amorphous mixed oxide of indium, gallium and zinc in the atomic proportions 4:1:1, Zn atom (bonded to 5 O; 2.97 Å from the defect) at interstitial H (charge -1; as H on metal; nearest metals In at 1.8 Å, In at 2.1 Å, Zn at 3.0 Å, In at 3.1 Å and In at 3.4 Å) | HSE06 on r²SCAN geometries (remark: such values missed their lab check; a learned potential made the glass; usually not the lowest form at this charge) | nuclear quadrupole coupling constant C_Q of ⁶⁷Zn: 20.8 MHz
near-interface O dangling bond (one Ge back-bond) in the GeO2/Ge(110) system, 1.6 Å into the amorphous GeO2 from interface 1 | HISS (remark: one site in one model; one charge is only metastable; the defect moves or rebonds away from this site; a nearby site is lower; a lower state of another sort isn't counted; its rebonding leaves an atom further out short of a bond; the same calculation in HSE06 missed its lab check) | trap energy E_T − E_V for the +1/0 transition, referenced to the Ge valence band: -0.82 eV
WSi2 (space group I4/mmm), vacancy-mediated Ge diffusion, on Si's site, paired with a vacancy of Si, rich limits set by the pure elements or spontaneous vacancies, ignoring other compounds | PBEsol on r²SCAN geometries (remark: the same calculation in r2SCAN missed its lab check; may not be converged with the cell's size; diffusion in real samples may be far faster) | activation energy of diffusion with equilibrium vacancies, W-rich: 2.25 eV | activation energy of diffusion with equilibrium vacancies, Si-rich: 2.92 eV
Si2CN4 (space group Aea2), Gd atom occupying a C lattice site | HSE06 | minimum Gd–N interatomic distance in charge state 0: 2.02 Å | magnitude of the Gd displacement from its lattice site for defect charge 0: 1.77 Å | minimum Gd–N interatomic distance in charge state -1: 2.02 Å | magnitude of the Gd displacement from its lattice site for defect charge -1: 1.84 Å
SiO2/GaN (polar faces), O atom (bonded to 2 Si at 1.59 to 1.60 Å with an angle of 154°; 4.3 Å from the defect's centre; 1.4 Å into the amorphous SiO2 from the interface at the N face (000-1) of GaN) at an O vacancy (charge 0; 1.3 Å into the amorphous SiO2 from the interface at the N face (000-1) of GaN) in a stack | HSE06 ΔSCF (remark: atoms' shifts narrowly missed their lab check; one small model of the interface) | O 1s CLS vs. mean BE inside defect-free a-SiO2: -0.45 eV
hydroxylated α-Al2O3(0001) with a bridging OH density of 15.3 nm⁻², band of the symmetric Si-C stretch of CH3 bonded to Si (one mode per cell) at the reacting site after the step O-H* + SiMe2(NMe2)2 → O-SiMe2(NMe2)* + HNMe2, 1.4 nm² cell | r²SCAN+rVV10 (remark: such values missed their lab check in r2SCAN+rVV10; the product may have lower forms) | harmonic vibrational frequency: 682 1/cm | harmonic band position after H → D exchange: 603 1/cm
CH2C(O)CHC(CH)O/RuAl(110) with mixed Al/Ru termination | rev-vdW-DF2 | shortest interfacial C–Ru bond, adsorbate C to surface Ru: 2.05 Å | shortest interfacial C–Al bond, adsorbate C to surface Al: 2.45 Å | shortest interfacial O–Al bond, adsorbate O to surface Al: 1.83 Å | longest carbon-carbon bond length in the adsorbate: 1.47 Å | length of the C–O bond in the adsorbed state: 1.35 Å
α-cristobalite SiO2 (101) with silanol number α_OH = 4.9 nm⁻² (single silanols), C atom (in a molecule with no bond to the surface; bonded to 3 H and C; one of 4 alike) of intact adsorbed SiH3(NiPr2), coverage 0.61 per nm² | PBEsol ΔSCF on r²SCAN+rVV10 geometries (remark: not checked against measurements) | C 1s core-electron binding energy shift (ΔCEBE) relative to C bound to 3 H and C in an isolated SiH3(NiPr2) molecule: -0.07 eV
bimolecular gas-phase exchange WHF5 + SiH4 → WH2F4 + SiH3F | CCSD(T)//ωB97X-D3(BJ) (remark: not checked against measurements; its basis overbinds saddles with such heavy atoms, so the barrier is probably too low) | ΔH‡ (298 K, singlet path, vs. separated reactants): 19.7 kJ mol⁻¹
the aqueous equilibrium [As(C2H3O2)(OH)2] + C2H4O2 ⇌ [As(C2H3O2)2(OH)] + H2O, ligand, in any protonation state: acetate | ωB97M-V/SMD//B3LYP-D4 with no outer waters (remark: not checked against measurements, and ωB97M-V/SMD's mean absolute error on binding constants is 9.3 log units) | decadic logarithm of K_eq at 25 °C: -3.7 | standard Gibbs free energy of reaction at 25 °C: 21.1 kJ mol⁻¹
HfZrO4 (space group Pc), Y on Hf's site next to interstitial H, polar orthorhombic phase, Hf and Zr in alternate (001) planes, charge +1, spin 1/2, about C1 symmetry, nucleus: O with 2 Zr at 2.11 to 2.16 Å, 1 O at 2.34 Å and 1 Y at 2.38 Å, with the most spin | HSE06 | smallest-magnitude principal value of the ¹⁷O hyperfine tensor: 42.9 MHz | ¹⁷O principal hyperfine coupling constant (middle by magnitude): 44.3 MHz | ¹⁷O HFC principal value A_ii (greatest in magnitude): -242 MHz | core correction A_1c to the ¹⁷O Fermi-contact hyperfine coupling: 81.8 MHz
Al2O3 on cation-terminated In0.5Ga0.5As(001), Ga dangling bond (backed by two As and one O) with Si in place of the Ga (charge 0; 0.2 Å into the In0.5Ga0.5As from the interface; nearest its centre are Si at 0.0 Å, O at 1.7 Å and As at 2.5 Å) in a stack | PBEsol on HSE06 geometries (remark: atoms' shifts narrowly missed their lab check; one small model of the interface; the alloy is an ordered stand-in) | defect-induced O 1s BE shift without final-state effects (mean of 2 atoms 3.7 Å from the defect center): 0.10 eV | initial-state contribution to the defect-induced In 3d binding-energy shift of an atom 3.8 Å from the defect's center: 0.22 eV | initial-state contribution to the defect-induced Al 2p binding-energy shift of an atom 3.9 Å from the defect's center: 0.05 eV | initial-state contribution to the defect-induced In 3d binding-energy shift of an atom 4.0 Å from the defect's center: 0.01 eV | initial-state contribution to the defect-induced O 1s binding-energy shift of an atom 4.2 Å from the defect's center: 0.02 eV | initial-state contribution to the defect-induced Ga 2p binding-energy shift of an atom 4.2 Å from the defect's center: -0.01 eV
polar orthorhombic Hf0.5Zr0.5O2 (space group 29) with cation-site Tb at 18.8% and compensating O vacancies on 4.69% of the O sublattice, stress-free, one quasi-random Hf13Zr13Tb6O61 cell, single domain, axis 1 the long one and 3 along the polarization as counted from fluorite | r2SCAN (remark: not checked against measurements; the polar phase is strongly distorted; a more distorted form of the stress-free polar phase is lower) | piezoelectric charge constant d33: -0.7 pm/V | piezoelectric charge constant d31: 1.6 pm/V | piezoelectric charge constant d32: -1.5 pm/V | piezoelectric charge constant d15: 0.9 pm/V | piezoelectric charge constant d24: 10.4 pm/V | substrate-clamped piezoelectric response d33,f along c: -0.87 pm/V
hydroxylated wurtzite ZnO(0001) (5.6 bridging OH/nm²), C atom (in C4H10Ga; bonded to 2 H, C and Ga; one of 2 alike) of reacted GaEt3 (split into C4H10Ga (on O) and C2H5 (on Zn)), coverage 0.92 per nm² | r²SCAN+rVV10 (remark: the slab has an unscreened polarization field; other products may be lower) | smallest bonded C–H distance: 1.09 Å | largest bond length d(C–H): 1.10 Å | C-C bond distance: 1.53 Å | C–Ga bond length: 1.98 Å | height z (z = 0 at the top heavy atom of the adsorbate-free surface): 3.4 Å
clean β-Si3N4(10-10) slab, Si atom (bonded to 4 Cl) of intact adsorbed SiCl4, coverage 0.76 per nm² | PBEsol ΔSCF on r²SCAN+rVV10 geometries (remark: not checked against measurements; at best metastable, as a reacted form is lower; less sure, as electrons probably drifted into a level that the hole pulls down) | Si 2p3/2 binding energy shift relative to Si bonded to 4 Cl in gas-phase SiCl4: -0.11 eV
wurtzite AlN (space group P63mc), Ca on Al's site next to Ga on Al's site, charge +1, spin 1, about C1 symmetry, nucleus: N with 2 Al at 1.90 to 1.93 Å, 1 Ga at 1.95 Å and 1 Ca at 2.22 Å, with the most spin | PBEsol on HSE06 geometries | isotropic hyperfine parameter A_iso of ¹⁴N: 7.53 MHz | ¹⁴N dipolar HFCC A_dip (A∥ = A_iso + 2A_dip): 12.6 MHz | ¹⁴N NQCC: 2.85 MHz | Voronoi spin population of the atom: 0.535 electrons
(Si, Ce) co-doped monoclinic Hf0.5Zr0.5O2 (P21/c) with 3.12% Si and 3.12% Ce on the cation sites, stress-free, one quasi-random Hf15Zr15SiCeO64 cell | r²SCAN+rVV10 | mean static relative permittivity at constant strain: 18.5 | lowest principal static dielectric constant at constant strain: 15.6 | intermediate principal clamped static permittivity ε^S: 18.8 | ε_max^S (static, largest principal value): 21.0
gas-phase dissociation As(SMe)3 → As(SMe)2 + SMe | CCSD(T)//ωB97X-D3(BJ) (remark: not checked against measurements) | bond cleavage energy at 0 K: 2.46 eV
BeTe (space group F-43m), in shear on (111) along [11-2], other stresses relaxed | r2SCAN | length of the most stretched Be–Te bond at 17.5% shear strain: 2.485 Å | length of the most stretched Be–Te bond at 21% shear strain: 2.497 Å | length of the most stretched Be–Te bond at 24.5% shear strain: 2.512 Å | length of the most stretched Be–Te bond at 28% shear strain: 2.528 Å | length of the most stretched Be–Te bond at 31.5% shear strain: 2.546 Å | length of the most stretched Be–Te bond at 35% shear strain: 2.566 Å
orthorhombic antipolar Hf0.5Zr0.5O2 (space group No. 61, Pbca) containing lanthanum on 3.12% and phosphorus on 3.12% of its cation sites, stress-free, one quasi-random Hf15Zr15LaPO64 cell | r²SCAN+rVV10 | cell volume normalised by the number of cation sites: 33.83 Å³
clean (0001) surface of ruthenium, C atom (bonded to O and 2 C, and to Ru of the surface; C-O 1.30 Å, C-C 1.46 to 1.49 Å, C-surface Ru 2.48 Å) of intact adsorbed Ru(acac)3, coverage 0.63 per nm² | r²SCAN ΔSCF on r²SCAN+rVV10 geometries (remark: not checked against measurements; partly dissociated, with a bond stretched by over 18%) | shift in C 1s core ionisation energy (binding energy plus adsorbate-free surface work function) relative to carbon attached to 4 H in CH4 gas: 0.19 eV | carbon 1s chemical shift (initial-state part, relative to carbon bonded to 4 H in CH4 vapour, after adding the work function of the surface without adsorbates): 4.60 eV | final-state (FS) term of the C 1s CLS (ref. C bound to 4 H in CH4 gas, adsorbate-free surface WF added): -4.41 eV
bare Pt(111), C atom (in CH3; bonded to 3 H, and to Pt of the surface; one of 2 alike) of reacted GaMe3 (split into CH3Ga (on Pt) and 2 × CH3 (on Pt)), coverage 0.94 per nm² | r²SCAN ΔSCF on r²SCAN+rVV10 geometries (remark: its lab check passed, but had no case like this; other products may be lower) | C 1s BE (vs. E_F, one-point calibration to experiment): 282.97 eV
(CH3)3CNH2 adsorbed on the MeCp-precovered Rh(111) surface (1.9 MeCp/nm²), 1.57 nm² cell | rev-vdW-DF2 (remark: this method missed its lab check on clean surfaces; the clean surface's cell may differ in width) | adsorption energy relative to that on the clean surface (positive = destabilized): 0.19 eV
Nb at the Rh(111)/TiN(111) coincidence interface with Ti-terminated TiN, one solute atom per 1.00 nm², matched at 16:13 surface cells, rotated by 13.9°, TiN strained by -0.4% and -0.4% | r2SCAN (remark: not checked against measurements; an idealized interface, with no sites tried inside the TiN) | solute binding energy at the most stable site relative to a substitutional site in bulk Rh, negative if bound: 0.19 eV
aqueous conversion of [Cr(C2H7NO)(C2H8NO)(OH)(H2O)2]³⁺ (octahedral, quartet, ligand bound by 2 alcohol OH and 1 amine N, protonated at amine N and coordinated alcohol O ×2) to [Cr(C2H7NO)2(H2O)4]³⁺ (octahedral, quartet, ligand bound by 2 amine N, protonated at alcohol O ×2), balanced by liquid water; ligand, in any protonation state: ethanolamine | r²SCAN-D4/SMD//B3LYP-D4 with no outer waters (remark: not checked against measurements) | standard ΔG at 25 °C: 26.3 kJ mol⁻¹
initially bare 4H-SiC(11-20), after adsorbing 0.9 HCl per nm², removal of one surface atom as SiCl(g), 1.07 nm² cell | rev-vdW-DF2//r²SCAN+rVV10 (remark: not checked against measurements; an upper bound) | lowest removal energy found among the sites, with any ligands supplied by the surface: 8.23 eV
interstitial H in amorphous In-Ge oxide (In:Ge = 5:1) | DD-PBE0 (remark: a learned potential made the glass; not checked against measurements; in r2SCAN it would probably ionise first at some sites) | site-to-site standard deviation of the lowest H hopping barrier, metal-to-metal hops, q = -1: 0.31 eV
H interstitial in amorphous In-Ga-Sn-Zn-O with atomic ratio In:Ga:Sn:Zn = 2:1:1:2, mean over samples, Fermi level at the conduction band minimum, against ½H2 | HSE06 (relaxed in HSE06) (remark: a learned potential made the glass; the activation energy is too high, to judge by measurements on In-Ga-Zn oxides) | E_f + E_m (lowest formation energy, long-range migration barrier), q = +1: 0.19 eV
C on O's site with added H near the interface of amorphous SiO2 on amorphous InGaZnO4 (model 2), 1.7 Å into the amorphous SiO2 from interface 1 | HISS (remark: one site in one model; a metastable level in HSE06; the passivant doesn't stay bonded at the defect; includes a wider rearrangement of the stack; an unsure charge correction; the same calculation in HSE06 missed its lab check) | +4/+3 trap level above the valence band edge of amorphous InGaZnO4: 2.67 eV
α-Ga2O3 (space group R-3c), Rh on Ga's site | r2SCAN | Bader charge of the Rh atom in charge state +3: 1.96 e | Bader charge of the Rh atom in charge state +2: 1.84 e | Bader charge of the Rh atom in charge state +1: 1.66 e | Bader charge of the Rh atom in charge state 0: 1.37 e
amorphous indium-gallium oxide (1:5 In:Ga), Ga atom (with a share of the trapped electrons; neighbours O at 1.85, 1.89 and 1.91 Å; nearest metal Ga at 2.39 Å; 1.63 Å from the defect) at an O vacancy holding one H (charge -1; as H on metal; the missing O was bonded to 1 In and 2 Ga; nearest metals Ga at 1.4 Å, Ga at 1.6 Å, In at 2.4 Å, Ga at 2.9 Å and Ga at 3.4 Å) | r2SCAN (remark: a learned potential made the glass; metals trap two of the electrons, and in HSE06 such forms are almost never as stable as charge +1) | n_s(defect) − n_s(no defect) within the same atom's sphere: 0.12
amorphous TaC with one added Ga atom, relaxed from the largest voids, mean over sites | RPBE on r²SCAN geometries (remark: the same calculation in r2SCAN missed its lab check; a learned potential made the glass; the glass settled further at some sites; an estimate, as the glass settled further at some sites; a lower path may be missing; other atoms move most in some hops; single hops understate the barrier to diffusion) | dissolution energy at the saddle point of the lowest-barrier hop, relative to bulk Ga: 2.31 eV